DFT results

formula & space group & system & theory & remark & distance from the Fe atom to its nearest neighbour, N (charge +3) [Å] & distance from the Fe atom to its nearest neighbour, N (charge +2) [Å] \\
\hline
Ta3N5 & Cmcm & interstitial Fe & DD-RSH-CAM & this charge state isn't settled & 2.16 & 2.24 \\